Simulation summary

DFT-PBEsol gives La2Si2O7 in P43212 a formation energy from the elements of -3.22 eV/atom.
DFT (r2SCAN) predicts that HfSi2C3 in P3m1 has a formation energy from the elements of -0.22 eV/atom.
hybrid DFT (HSE06) gives La3Al4 in Immm a formation energy from the elements of -0.50 eV/atom.
hybrid DFT (HSE06) gives Y5NiSe4 in I4/m (remark: doubtful: it includes the strain energy of another functional's geometry) a formation energy from the elements of -1.69 eV/atom.
DFT-PBEsol predicts that Zr2TiRuN4 in P21/m has a formation energy from the elements of -1.33 eV/atom.
DFT (r2SCAN) predicts that In2Al3GaAs4Sb2 in P1 has a formation energy from the elements of -0.41 eV/atom.
SevenNet-l3i5 (machine-learned potential) predicts that Fe2PtPdNi2 in P4/mmm has a formation energy from the elements of -0.08 eV/atom.
r2SCAN+D4 predicts that Sb4As2TeS3 in Cm (remark: doubtful: it includes the strain energy of another functional's geometry) has a formation energy from the elements of -0.20 eV/atom.
DFT-PBEsol predicts that Ni2ZrGe2 in I4/mmm has a formation energy from the elements of -0.63 eV/atom.
r2SCAN+D3(BJ) predicts that a sheet of In5GaSe3S3 in Cm (1 layer) has a formation energy from the elements of -0.65 eV/atom.
DFT-PBEsol predicts that Pt4Zn3Ga in I4/mmm has a formation energy from the elements of -0.59 eV/atom.
Experimentally, LiH3O2 (C2/m) has a formation enthalpy of -188.77 kcal/mol (single crystal, 298 K). DFT (LDA) gives LiH3O2 in C2/m (remark: doubtful: it includes the strain energy of another functional's geometry) a formation energy from the elements of -1.54 eV/atom.
DFT-PBEsol gives Sc5Ni4Zn in P4/mmm a formation energy from the elements of -0.47 eV/atom.
DFT (r2SCAN) gives NaLiMgCoF6 in R3 a formation energy from the elements of -3.03 eV/atom.
DFT (LDA) predicts that Cs3H2F in I4/mmm (remark: doubtful: it includes the strain energy of another functional's geometry) has a formation energy from the elements of -1.12 eV/atom.
WC predicts that Ca3Au4Ge2 in C2/m (remark: doubtful: it includes the strain energy of another functional's geometry) has a formation energy from the elements of -0.73 eV/atom.
DFT (LDA) predicts that Sr2MoWO6 in C2/m (remark: doubtful: it includes the strain energy of another functional's geometry) has a formation energy from the elements of -2.95 eV/atom.
DFT-PBEsol gives Ca2AgAu3Si2S8 in P2 a formation energy from the elements of -0.78 eV/atom.
SOGGA predicts that ScAu2AgGa2 in P-3m1 (remark: doubtful: it includes the strain energy of another functional's geometry) has a formation energy from the elements of -0.48 eV/atom.
PBEsol+D3 predicts that BaSr2AlO in P4/mmm has a formation energy from the elements of -1.18 eV/atom.
PBEsol+D3 predicts that BaCF in C2/m (remark: doubtful: it includes the strain energy of another functional's geometry) has a formation energy from the elements of -1.95 eV/atom.
vdW-DF2 predicts that ordered Na0.25Li0.75AuBr2 in R-3m (remark: doubtful: it includes the strain energy of another functional's geometry) has a formation energy from the elements of -1.06 eV/atom.
optB88-vdW gives LaPd3In2 in P63/mmc a formation energy from the elements of -0.70 eV/atom.
DFT (r2SCAN) gives VPt4Pd2 in C2/m a formation energy from the elements of -0.27 eV/atom.
DFT (r2SCAN) gives ordered Ta0.5Nb0.5Rh3Co3Al in Imm2 a formation energy from the elements of -0.20 eV/atom.
r2SCAN+D3(BJ) predicts that a sheet of δ-GaSe in P63mc (1 layer) has a formation energy from the elements of -0.63 eV/atom.
BEEF-vdW predicts that CoCu5Al4 in C2/m (remark: doubtful: it includes the strain energy of another functional's geometry) has a formation energy from the elements of -0.11 eV/atom.
hybrid DFT (HSE06) predicts that MoAl in Fd-3m (remark: doubtful: it includes the strain energy of another functional's geometry) has a formation energy from the elements of -0.23 eV/atom.
rev-vdW-DF2 gives Zn2HgSe3 in P1 a formation energy from the elements of -0.39 eV/atom.
PET-OMat-S (machine-learned potential) predicts that RuNi3SiGe in Pm has a formation energy from the elements of -0.38 eV/atom.
PET-MAD-S 1.6 (machine-learned potential) gives WTa2Nb4 in C2/m a formation energy from the elements of -0.02 eV/atom.
SevenNet-l3i5 (machine-learned potential) gives Pt4Cu3 in I4/mmm a formation energy from the elements of -0.15 eV/atom.